Computed values

crystal & case & functional & remark & quadrupole coupling C_Q of ¹⁷O [MHz] \\
\hline
InGaZnO$_4$ with an amorphous structure & O atom (bonded to 2 In, 1 Ga and 1 Zn at 1.98 to 2.23 Å), pristine, quenched model 6 & r2SCAN with semicore states & such values missed their lab check; a learned potential made the glass & -3.03 \\